## La2MoO6(101) surface (I41/acd), O termination above a half-occupied layer of O, La and Mo, from the bulk band edges
HSE06 results
ionization potential (IP): 7.0 eV